crystal & space group & theory & formation enthalpy [eV/atom] \\
\hline
Ca2Cu6P5 & I4/mmm & r2SCAN meta-GGA & -0.55 \\